Calculated properties

crystal  system  theory  remark  total electron-impact ionization cross section at 12 eV [Å²]  total electron-impact ionization cross section at 15 eV [Å²]  total electron-impact ionization cross section at 20 eV [Å²]  total electron-impact ionization cross section at 30 eV [Å²]  total electron-impact ionization cross section at 50 eV [Å²]  total electron-impact ionization cross section at 70 eV [Å²]
gaseous SnH2Br2  name: dibromodihydridotin  binary-encounter-Bethe (BEB) theory on G0W0 levels//ωB97X-D3(BJ)  not checked against measurements  0.598  2.95  6.52  10.7  13.2  13.2